Simulation summary

1. Pd6Sn2Te [P-62m], Pb substituting for Pd (13-fold site), 1 in 18: DFT-PBEsol electronic DOS in a window of about ±0.4 eV centered on the Fermi energy 0.400 states/eV per atom
2. intermetallic Ru₂CoNi₂Al₅ [P4/mmm, No. 123]: DFT-r2SCAN electronic DOS in a window of about ±0.4 eV centered on the Fermi energy 0.428 states/eV per atom, spin polarisation of the electronic states near the Fermi level 6.62 %, largest single-site spin moment (m_max) 0.719 μ_B
3. Al4Hf2ZrC6 [R-3m], neutral H interstitial, 52-atom cell: SG4 electronic DOS in a window of about ±0.4 eV centered on the Fermi energy 0.103 states/eV per atom
4. AsGa₂In₂N₃ [P3m1, No. 156]: DFT (LDA) electronic DOS in a window of about ±0.4 eV centered on the Fermi energy 0.076 states/eV per atom